Simulation summary

Formula & Symmetry & Method & N(E) within ~0.4 eV of E$_F$ [states/eV per atom] \\
\hline
gallium bismuthide & P4/nmm & PBEsol & 0.334 \\